zirconium tin carbide MAX phase (r2SCAN lattice parameters and atomic positions) was studied in HSE06 + Boltzmann transport with a constant mean free path (remark: the same calculation in r2SCAN missed its lab check; a component's sign depends on the scattering that is assumed), where its ordinary weak-field Hall coefficient at 295 K (negative if electron-like) (field along a) equals -1.90 ×10⁻¹⁰ m³/C, its ordinary weak-field Hall coefficient at 295 K (negative if electron-like) (field along c) equals -1.47 ×10⁻¹⁰ m³/C and its ordinary weak-field Hall coefficient at 295 K (negative if electron-like) (averaged over directions) equals -1.76 ×10⁻¹⁰ m³/C.